| compound | symmetry | case | method | remark | In 3d core-level shift relative to the same site in the perfect crystal [eV] | In 3d core-level binding energy shift relative to the average over In sites in the perfect crystal [eV] |
|---|---|---|---|---|---|---|
| InGaZnO4 | #10 | O-site S, Ga and Zn ordered in rows, charge 0, on the O site with 1 Ga at 1.94 Å and 3 In at 2.21 to 2.23 Å, atom: In with 5 O at 2.13 to 2.26 Å and 1 S at 2.46 Å, 2.5 Å from the defect | PBEsol ΔSCF on r2SCAN geometries | such values missed their lab check, which had only other elements | -0.01 | 0.01 |